Simulation summary

Crystal & Symmetry & Theory & Result \\
\hline
Ca2MgPAs & Cmc21 & LDA+U & calculated band gap 1.2 eV \\
Y3Al2InN6 & C2/m & TM & mean electron effective mass 0.44 electron masses \\